Simulation summary

- tetragonal YAsTe (space group P4/nmm), Y_Te^{×} center, 48 atoms per supercell, pure elements as reference: PET-OMat-S (machine-learned potential) (remark: doubtful: the cells may differ in a second way, such as a distortion that only some of them made, so their differences needn't come from the stated change) E_form 1.43 eV
- triclinic As5Te7I (space group P1), V_As^{×} center (site 4 of 5), 26 atoms per supercell, pure elements as reference: HSE06+D3(BJ) (remark: doubtful: it includes the strain energy of another functional's geometry) E_form 2.45 eV
- trigonal Nb2WSe2Te4 (space group P3m1), W_Te^{×} center (site 4 of 4), 36 atoms per supercell, pure elements as reference: vdW-DF-cx (remark: doubtful: it includes the strain energy of another functional's geometry) E_form 3.30 eV
- triclinic HgZn5Se6 (space group P1), V_Zn^{×} center (site 1 of 5), 24 atoms per supercell, pure elements as reference: HSE06 (remark: doubtful: it includes the strain energy of another functional's geometry) E_form 4.23 eV